Within PBE+rVV10L, a (110)-oriented ordered KBr₀.₅I₀.₅ surface (space group #123) (film thickness 5.9 Å) is found to have an ionization potential (IP) of 5.3 eV.

The (110) surface of MnCoPdNi (space group Pmm2) (8.5 Å film) was studied in revPBE, where its net magnetization equals 1.6 μB per atom.

S1 Te2 Zn3 (space group #156) was studied in DFT-PBEsol, where its enthalpy of formation equals -0.5 eV atom⁻¹.

Within DFT-PBE, a (010)-oriented Ag1 Co1 Cu1 surface (space group #11) (film thickness 6.7 Å) is found to have a net magnetization of 0.6 μB per atom.

Within r2SCAN+rVV10, a (110)-oriented C2 Gd1 surface (space group #139) (film thickness 10.4 Å) (remark: not the ground state; doubtful: it includes the strain energy of another functional's geometry) is found to have a surface energy γ of 0.9 J m⁻².

Within DFT-PBEsol, a P-for-O substitution (P(O)) (4-fold site) in M'-type YTaO₄ (6.25% P-doped) is found to have a length of lattice vector a of 5.129 Å, a b of 5.434 Å, a cell parameter along the c axis of 5.534 Å, an average nearest-neighbor distance at the doped site of 2.383 Å and a volume change per atom of 5.068 %.

Cd3 S1 Te2 (space group #8) was studied in PET-OMat-S (machine-learned potential), where its V/N equals 33 Å³/atom.

The (0001) surface of TiC (space group P63/mmc) (4.3 Å film) was studied in DFT-PBE, where its surface energy γ equals 1.6 J m⁻². Measurements on TiC (Fm-3m) find a mean surface energy of 1.19 J/m² (polycrystal).

Within DFT-PBE, a (010)-oriented Al2 Ge1 O7 Si1 surface (space group #8) (film thickness 11.8 Å) is found to have an electron affinity (EA) of 4.2 eV.

A neutral Ga vacancy (V(Ga)) in CuAu-type In₀.₅Ga₀.₅As (32-atom host supercell, chemical potentials taken from the elemental phases) was studied in PBE+D3(BJ) (remark: doubtful: it includes the strain energy of another functional's geometry), where its energy of formation equals 3.1 eV.

a (100)-oriented Pt2 Si2 Ti1 Zr1 surface (space group #31) (film thickness 7.7 Å) was studied in DFT-PBEsol, where its surface energy γ equals 2.5 J m⁻².

Within DFT-HSE06, a (11-20)-oriented Hg2 Mg3 S4 Se1 surface (space group #160) (film thickness 4.1 Å) is found to have an ionization potential (IP) of 6.4 eV.